MACE-MPA-0 (machine-learned potential) predicts that a Si-on-Sn substitution in cubic SnCaF₆ (space group Fm3̄m) (substitution level 1/4) has a substitution energy of -2.98 eV.
PBEsol predicts that a Nb-on-Zr substitution (site 3 of 3) in triclinic Zr₅HfN₅ (space group P1̄) (substitution level 1/15) has a substitution energy of 1.12 eV.
LDA predicts that an As-on-Si substitution (4-fold site) in monoclinic NiCaSi₂ (space group C2/c) (substitution level 1/16) (remark: doubtful: it includes the strain energy of another functional's geometry) has a substitution energy of 0.02 eV.
PBEsol gives a Mo-on-W substitution (14-fold site) in tetragonal CrW₄Ta₃ (space group P4/mmm) (substitution level 1/16) a substitution energy of -0.05 eV.
PET-OMat-S (machine-learned potential) gives a Li-on-Pd substitution (site 3 of 5) in tetragonal BiAu₃Pd₁₂ (space group P4/mmm) (substitution level 1/24) a substitution energy of -1.13 eV.
PBEsol+D3 gives Cu substituting for Zn in MgCdZn2S4 (space group I-42m) (1 in 8) (remark: doubtful: it includes the strain energy of another functional's geometry) a substitution energy of 1.92 eV.
TM predicts that a Co-on-Ir substitution (site 2 of 2) in tetragonal Ir₃Ru (space group I4/mmm) (substitution level 1/24) (remark: doubtful: it includes the strain energy of another functional's geometry) has a substitution energy of 0.31 eV.
rMS-RPBEl predicts that a C-on-N substitution (next to 2 Ga and 2 In) in orthorhombic ordered In₀.₂₅Ga₀.₇₅N (space group Pmm2) (substitution level 1/16) (remark: doubtful: it includes the strain energy of another functional's geometry) has a substitution energy of 2.70 eV.